Computed values

binary-encounter-Bethe (BEB) theory on G0W0 levels//ωB97X-D3(BJ) gives gaseous GeMe2I2 (name: diiododimethylgermane) (remark: not checked against measurements) a σ_ion (total, electron impact, 10 eV) of 0.268 Å², a σ_ion (total, electron impact, 12 eV) of 2.16 Å², a σ_ion (total, electron impact, 15 eV) of 5.55 Å², a σ_ion (total, electron impact, 20 eV) of 10.8 Å², a σ_ion (total, electron impact, 30 eV) of 17.1 Å² and a σ_ion (total, electron impact, 50 eV) of 20.9 Å².
binary-encounter-Bethe (BEB) theory on G0W0 levels//ωB97X-D3(BJ) predicts that gaseous AuCl(PMe3) (name: chloro(trimethylphosphine)gold) (remark: not checked against measurements) has a σ_ion (total, electron impact, 10 eV) of 0.298 Å², a σ_ion (total, electron impact, 12 eV) of 1.67 Å², a σ_ion (total, electron impact, 15 eV) of 4.45 Å², a σ_ion (total, electron impact, 20 eV) of 9.77 Å², a σ_ion (total, electron impact, 30 eV) of 17.1 Å² and a σ_ion (total, electron impact, 50 eV) of 22.7 Å².
binary-encounter-Bethe (BEB) theory on G0W0 levels//ωB97X-D3(BJ) gives gaseous THF (name: tetrahydrofuran) (remark: not checked against measurements) a σ_ion (total, electron impact, 10 eV) of 0.0187 Å², a σ_ion (total, electron impact, 12 eV) of 0.239 Å², a σ_ion (total, electron impact, 15 eV) of 1.30 Å², a σ_ion (total, electron impact, 20 eV) of 3.90 Å², a σ_ion (total, electron impact, 30 eV) of 8.06 Å² and a σ_ion (total, electron impact, 50 eV) of 11.7 Å².
binary-encounter-Bethe (BEB) theory on G0W0 levels//ωB97X-D3(BJ) predicts that gaseous SnMeI (name: iodo(methyl)tin) (remark: not checked against measurements) has a σ_ion (total, electron impact, 10 eV) of 0.544 Å², a σ_ion (total, electron impact, 12 eV) of 2.21 Å², a σ_ion (total, electron impact, 15 eV) of 4.60 Å², a σ_ion (total, electron impact, 20 eV) of 8.10 Å², a σ_ion (total, electron impact, 30 eV) of 12.0 Å² and a σ_ion (total, electron impact, 50 eV) of 13.9 Å².
binary-encounter-Bethe (BEB) theory on G0W0 levels//ωB97X-D3(BJ) predicts that gaseous SnMe3(CH2SiMe3) (name: trimethyl(trimethylsilylmethyl)tin) (remark: not checked against measurements) has a σ_ion (total, electron impact, 10 eV) of 0.0978 Å², a σ_ion (total, electron impact, 12 eV) of 1.40 Å², a σ_ion (total, electron impact, 15 eV) of 4.68 Å², a σ_ion (total, electron impact, 20 eV) of 12.3 Å², a σ_ion (total, electron impact, 30 eV) of 22.4 Å² and a σ_ion (total, electron impact, 50 eV) of 29.7 Å².
binary-encounter-Bethe (BEB) theory on G0W0 levels//ωB97X-D3(BJ) predicts that gaseous ZrO2 (name: zirconium dioxide) (remark: not checked against measurements) has a σ_ion (total, electron impact, 10 eV) of 0.0971 Å², a σ_ion (total, electron impact, 12 eV) of 0.826 Å², a σ_ion (total, electron impact, 15 eV) of 2.31 Å², a σ_ion (total, electron impact, 20 eV) of 4.26 Å², a σ_ion (total, electron impact, 30 eV) of 6.62 Å² and a σ_ion (total, electron impact, 50 eV) of 8.65 Å².
binary-encounter-Bethe (BEB) theory on Hartree-Fock orbitals with an ωB97M-V threshold predicts that gaseous TiCpCl2 (name: dichloro(cyclopentadienyl)titanium) (remark: not checked against measurements) has a σ_ion (total, electron impact, 10 eV) of 0.160 Å², a σ_ion (total, electron impact, 12 eV) of 0.787 Å² and a σ_ion (total, electron impact, 15 eV) of 2.94 Å².
binary-encounter-Bethe (BEB) theory on G0W0 levels//ωB97X-D3(BJ) gives gaseous AlEt2Cl (name: chlorodiethylaluminium) (remark: not checked against measurements) a σ_ion (total, electron impact, 10 eV) of 0.0326 Å², a σ_ion (total, electron impact, 12 eV) of 0.474 Å², a σ_ion (total, electron impact, 15 eV) of 2.66 Å², a σ_ion (total, electron impact, 20 eV) of 7.30 Å², a σ_ion (total, electron impact, 30 eV) of 13.6 Å² and a σ_ion (total, electron impact, 50 eV) of 18.2 Å².
binary-encounter-Bethe (BEB) theory on G0W0 levels//ωB97X-D3(BJ) predicts that gaseous MoO2(acac)2 (name: bis(acetylacetonato)dioxomolybdenum) (remark: not checked against measurements) has a σ_ion (total, electron impact, 10 eV) of 0.266 Å², a σ_ion (total, electron impact, 12 eV) of 1.39 Å², a σ_ion (total, electron impact, 15 eV) of 4.52 Å², a σ_ion (total, electron impact, 20 eV) of 12.5 Å², a σ_ion (total, electron impact, 30 eV) of 24.7 Å² and a σ_ion (total, electron impact, 50 eV) of 35.7 Å².
binary-encounter-Bethe (BEB) theory on G0W0 levels//ωB97X-D3(BJ) gives gaseous InF(OH) (name: fluoro(hydroxo)indium) (remark: not checked against measurements) a σ_ion (total, electron impact, 10 eV) of 0.0434 Å², a σ_ion (total, electron impact, 12 eV) of 0.208 Å², a σ_ion (total, electron impact, 15 eV) of 0.872 Å², a σ_ion (total, electron impact, 20 eV) of 2.27 Å², a σ_ion (total, electron impact, 30 eV) of 4.31 Å² and a σ_ion (total, electron impact, 50 eV) of 6.55 Å².
binary-encounter-Bethe (BEB) theory on G0W0 levels//ωB97X-D3(BJ) gives gaseous ZnMe2(OMe2) (name: (dimethyl ether)dimethylzinc) (remark: not checked against measurements) a σ_ion (total, electron impact, 10 eV) of 0.183 Å², a σ_ion (total, electron impact, 12 eV) of 0.748 Å², a σ_ion (total, electron impact, 15 eV) of 2.38 Å², a σ_ion (total, electron impact, 20 eV) of 6.03 Å², a σ_ion (total, electron impact, 30 eV) of 11.6 Å² and a σ_ion (total, electron impact, 50 eV) of 16.4 Å².
binary-encounter-Bethe (BEB) theory on G0W0 levels//ωB97X-D3(BJ) gives gaseous TiI3 (name: titanium triiodide) (remark: not checked against measurements) a σ_ion (total, electron impact, 10 eV) of 0.0883 Å², a σ_ion (total, electron impact, 12 eV) of 2.16 Å², a σ_ion (total, electron impact, 15 eV) of 6.33 Å², a σ_ion (total, electron impact, 20 eV) of 11.4 Å², a σ_ion (total, electron impact, 30 eV) of 17.0 Å² and a σ_ion (total, electron impact, 50 eV) of 19.9 Å².
binary-encounter-Bethe (BEB) theory on G0W0 levels//ωB97X-D3(BJ) gives gaseous WCl5(SMe2) (name: pentachloro(dimethyl sulfide)tungsten) (remark: not checked against measurements) a σ_ion (total, electron impact, 10 eV) of 0.149 Å², a σ_ion (total, electron impact, 12 eV) of 1.27 Å², a σ_ion (total, electron impact, 15 eV) of 5.47 Å², a σ_ion (total, electron impact, 20 eV) of 13.5 Å², a σ_ion (total, electron impact, 30 eV) of 24.1 Å² and a σ_ion (total, electron impact, 50 eV) of 31.9 Å².
binary-encounter-Bethe (BEB) theory on G0W0 levels//ωB97X-D3(BJ) gives gaseous IrCl2Br2 (name: dibromodichloroiridium) (remark: not checked against measurements; a ground state's spin is unsure) a σ_ion (total, electron impact, 10 eV) of 0.0740 Å², a σ_ion (total, electron impact, 12 eV) of 0.996 Å², a σ_ion (total, electron impact, 15 eV) of 3.98 Å², a σ_ion (total, electron impact, 20 eV) of 9.34 Å², a σ_ion (total, electron impact, 30 eV) of 15.9 Å² and a σ_ion (total, electron impact, 50 eV) of 20.7 Å².
binary-encounter-Bethe (BEB) theory on G0W0 levels//ωB97X-D3(BJ) predicts that gaseous SnCl2Br (name: bromodichlorotin) (remark: not checked against measurements) has a σ_ion (total, electron impact, 10 eV) of 0.0343 Å², a σ_ion (total, electron impact, 12 eV) of 0.405 Å², a σ_ion (total, electron impact, 15 eV) of 2.79 Å², a σ_ion (total, electron impact, 20 eV) of 6.71 Å², a σ_ion (total, electron impact, 30 eV) of 11.5 Å² and a σ_ion (total, electron impact, 50 eV) of 14.7 Å².
binary-encounter-Bethe (BEB) theory on G0W0 levels//ωB97X-D3(BJ) gives gaseous GeHI (name: iodogermylene) (remark: not checked against measurements) a σ_ion (total, electron impact, 10 eV) of 0.239 Å², a σ_ion (total, electron impact, 12 eV) of 1.51 Å², a σ_ion (total, electron impact, 15 eV) of 3.65 Å², a σ_ion (total, electron impact, 20 eV) of 6.28 Å², a σ_ion (total, electron impact, 30 eV) of 9.15 Å² and a σ_ion (total, electron impact, 50 eV) of 10.4 Å².
binary-encounter-Bethe (BEB) theory on Hartree-Fock orbitals with an ωB97M-V threshold gives gaseous ReO2 (name: rhenium dioxide) (remark: not checked against measurements) a σ_ion (total, electron impact, 10 eV) of 0.00360 Å² and a σ_ion (total, electron impact, 12 eV) of 0.170 Å².
binary-encounter-Bethe (BEB) theory on G0W0 levels//ωB97X-D3(BJ) predicts that gaseous NiCl2(AsH3) (name: (arsine)dichloronickel) (remark: not checked against measurements) has a σ_ion (total, electron impact, 10 eV) of 0.00371 Å², a σ_ion (total, electron impact, 12 eV) of 0.460 Å², a σ_ion (total, electron impact, 15 eV) of 2.31 Å², a σ_ion (total, electron impact, 20 eV) of 5.48 Å², a σ_ion (total, electron impact, 30 eV) of 9.79 Å² and a σ_ion (total, electron impact, 50 eV) of 13.4 Å².
binary-encounter-Bethe (BEB) theory on G0W0 levels//ωB97X-D3(BJ) predicts that gaseous WF2(OH) (name: difluoro(hydroxo)tungsten) (remark: not checked against measurements; a ground state's spin is unsure) has a σ_ion (total, electron impact, 10 eV) of 0.224 Å², a σ_ion (total, electron impact, 12 eV) of 0.630 Å², a σ_ion (total, electron impact, 15 eV) of 1.32 Å², a σ_ion (total, electron impact, 20 eV) of 3.17 Å², a σ_ion (total, electron impact, 30 eV) of 5.95 Å² and a σ_ion (total, electron impact, 50 eV) of 8.49 Å².
binary-encounter-Bethe (BEB) theory on G0W0 levels//ωB97X-D3(BJ) predicts that gaseous Sc(SiH3)Cl2 (name: dichloro(silyl)scandium) (remark: not checked against measurements) has a σ_ion (total, electron impact, 10 eV) of 0.127 Å², a σ_ion (total, electron impact, 12 eV) of 0.522 Å², a σ_ion (total, electron impact, 15 eV) of 3.02 Å², a σ_ion (total, electron impact, 20 eV) of 7.05 Å², a σ_ion (total, electron impact, 30 eV) of 11.9 Å² and a σ_ion (total, electron impact, 50 eV) of 15.1 Å².
binary-encounter-Bethe (BEB) theory on G0W0 levels//ωB97X-D3(BJ) predicts that gaseous Mg(OH)(OiPr) (name: hydroxo(isopropoxo)magnesium) (remark: not checked against measurements) has a σ_ion (total, electron impact, 10 eV) of 0.0595 Å², a σ_ion (total, electron impact, 12 eV) of 0.619 Å², a σ_ion (total, electron impact, 15 eV) of 2.25 Å², a σ_ion (total, electron impact, 20 eV) of 5.69 Å², a σ_ion (total, electron impact, 30 eV) of 10.6 Å² and a σ_ion (total, electron impact, 50 eV) of 14.6 Å².
binary-encounter-Bethe (BEB) theory on G0W0 levels//ωB97X-D3(BJ) predicts that gaseous YEtCl2 (name: dichloro(ethyl)yttrium) (remark: not checked against measurements) has a σ_ion (total, electron impact, 10 eV) of 0.158 Å², a σ_ion (total, electron impact, 12 eV) of 0.773 Å², a σ_ion (total, electron impact, 15 eV) of 3.38 Å², a σ_ion (total, electron impact, 20 eV) of 7.60 Å², a σ_ion (total, electron impact, 30 eV) of 13.0 Å² and a σ_ion (total, electron impact, 50 eV) of 17.1 Å².
binary-encounter-Bethe (BEB) theory on Hartree-Fock orbitals with an ωB97M-V threshold predicts that gaseous SeCl(NHtBu) (name: (tert-butylamido)chloroselenium) (remark: not checked against measurements) has a σ_ion (total, electron impact, 10 eV) of 0.317 Å², a σ_ion (total, electron impact, 12 eV) of 0.915 Å², a σ_ion (total, electron impact, 15 eV) of 2.68 Å², a σ_ion (total, electron impact, 20 eV) of 7.00 Å², a σ_ion (total, electron impact, 30 eV) of 13.2 Å² and a σ_ion (total, electron impact, 50 eV) of 18.4 Å².
binary-encounter-Bethe (BEB) theory on Hartree-Fock orbitals with an ωB97M-V threshold predicts that gaseous YO(OH) (name: hydroxooxoyttrium) (remark: not checked against measurements) has a σ_ion (total, electron impact, 10 eV) of 0.196 Å², a σ_ion (total, electron impact, 12 eV) of 0.856 Å², a σ_ion (total, electron impact, 15 eV) of 2.10 Å² and a σ_ion (total, electron impact, 20 eV) of 3.88 Å².
binary-encounter-Bethe (BEB) theory on G0W0 levels//ωB97X-D3(BJ) gives gaseous Sn(NH2)4 (name: tetraamidotin) (remark: not checked against measurements) a σ_ion (total, electron impact, 10 eV) of 0.147 Å², a σ_ion (total, electron impact, 12 eV) of 0.996 Å², a σ_ion (total, electron impact, 15 eV) of 2.74 Å², a σ_ion (total, electron impact, 20 eV) of 6.03 Å², a σ_ion (total, electron impact, 30 eV) of 10.7 Å² and a σ_ion (total, electron impact, 50 eV) of 14.5 Å².
binary-encounter-Bethe (BEB) theory on G0W0 levels//ωB97X-D3(BJ) predicts that gaseous ZrPhCl3 (name: trichloro(phenyl)zirconium) (remark: not checked against measurements) has a σ_ion (total, electron impact, 10 eV) of 0.123 Å², a σ_ion (total, electron impact, 12 eV) of 0.968 Å², a σ_ion (total, electron impact, 15 eV) of 4.58 Å², a σ_ion (total, electron impact, 20 eV) of 11.2 Å², a σ_ion (total, electron impact, 30 eV) of 20.2 Å² and a σ_ion (total, electron impact, 50 eV) of 27.1 Å².
binary-encounter-Bethe (BEB) theory on G0W0 levels//ωB97X-D3(BJ) gives gaseous AsMe2(SMe) (name: (methanethiolato)dimethylarsine) (remark: not checked against measurements) a σ_ion (total, electron impact, 10 eV) of 0.536 Å², a σ_ion (total, electron impact, 12 eV) of 1.64 Å², a σ_ion (total, electron impact, 15 eV) of 3.84 Å², a σ_ion (total, electron impact, 20 eV) of 8.23 Å², a σ_ion (total, electron impact, 30 eV) of 14.0 Å² and a σ_ion (total, electron impact, 50 eV) of 18.0 Å².
binary-encounter-Bethe (BEB) theory on G0W0 levels//ωB97X-D3(BJ) predicts that gaseous TeHI (name: hydridoiodotellurium) (remark: not checked against measurements) has a σ_ion (total, electron impact, 10 eV) of 0.535 Å², a σ_ion (total, electron impact, 12 eV) of 1.85 Å², a σ_ion (total, electron impact, 15 eV) of 4.22 Å², a σ_ion (total, electron impact, 20 eV) of 7.17 Å², a σ_ion (total, electron impact, 30 eV) of 10.4 Å² and a σ_ion (total, electron impact, 50 eV) of 11.8 Å².
binary-encounter-Bethe (BEB) theory on G0W0 levels//ωB97X-D3(BJ) gives gaseous GaMe2(NH2) (name: amidodimethylgallium) (remark: not checked against measurements) a σ_ion (total, electron impact, 10 eV) of 0.0708 Å², a σ_ion (total, electron impact, 12 eV) of 0.639 Å², a σ_ion (total, electron impact, 15 eV) of 1.88 Å², a σ_ion (total, electron impact, 20 eV) of 4.73 Å², a σ_ion (total, electron impact, 30 eV) of 8.64 Å² and a σ_ion (total, electron impact, 50 eV) of 11.8 Å².
binary-encounter-Bethe (BEB) theory on G0W0 levels//ωB97X-D3(BJ) predicts that gaseous GaH(NH2) (name: amidohydridogallium) (remark: not checked against measurements) has a σ_ion (total, electron impact, 10 eV) of 0.291 Å², a σ_ion (total, electron impact, 12 eV) of 0.801 Å², a σ_ion (total, electron impact, 15 eV) of 1.67 Å², a σ_ion (total, electron impact, 20 eV) of 3.11 Å², a σ_ion (total, electron impact, 30 eV) of 4.95 Å² and a σ_ion (total, electron impact, 50 eV) of 6.42 Å².
binary-encounter-Bethe (BEB) theory on Hartree-Fock orbitals with an ωB97M-V threshold predicts that gaseous Ir(SiH3) (name: (silyl)iridium) (remark: not checked against measurements) has a σ_ion (total, electron impact, 10 eV) of 0.394 Å², a σ_ion (total, electron impact, 12 eV) of 1.28 Å² and a σ_ion (total, electron impact, 15 eV) of 3.29 Å².
binary-encounter-Bethe (BEB) theory on G0W0 levels//ωB97X-D3(BJ) gives gaseous 4-CF3C6H4NH2 (name: 4-(trifluoromethyl)aniline) (remark: not checked against measurements) a σ_ion (total, electron impact, 10 eV) of 0.327 Å², a σ_ion (total, electron impact, 12 eV) of 1.00 Å², a σ_ion (total, electron impact, 15 eV) of 2.44 Å², a σ_ion (total, electron impact, 20 eV) of 6.04 Å², a σ_ion (total, electron impact, 30 eV) of 12.3 Å² and a σ_ion (total, electron impact, 50 eV) of 18.3 Å².